First-principles data

According to r2SCAN meta-GGA, orthorhombic TiV6W5 (space group Immm) has a slope of ln(magnetic moment) vs. ln(volume) of 13.5 and a modulus of hydrostatic compression of 233 GPa.
According to r2SCAN meta-GGA, CaCoNiP2 (space group I-4m2) has a slope of ln(magnetic moment) vs. ln(volume) of 0.97 and a modulus of hydrostatic compression of 121 GPa.
According to r2SCAN meta-GGA, tetragonal NiPd4Pt3 (space group I4/mmm) has a slope of ln(magnetic moment) vs. ln(volume) of 1.59 and a modulus of hydrostatic compression of 211 GPa.
At the r2SCAN meta-GGA level, tetragonal Mn3Rh4Sn (space group I4/mmm) shows a slope of ln(magnetic moment) vs. ln(volume) of 0.37 and a modulus of hydrostatic compression of 177 GPa.